Computed values

| compound | space group | case | functional | theoretical width of the largest electronic gap close to E<sub>F</sub> [eV] | theoretical electronic gap between occupied and empty levels [eV] | experiment |
|---|---|---|---|---|---|---|
| ZrSn<sub>2</sub>O<sub>6</sub> | P-31m | neutral Sn self-interstitial, 27 atoms/cell | DFT-HSE06 | 2.010 | 1.333 | - |
| zinc-blende ZnO | - | H incorporated on the O sublattice, 1/16 substitution | LAK | 1.958 | 0.000 | undoped ZnO (zinc blende, F-43m): band gap 3.27 eV |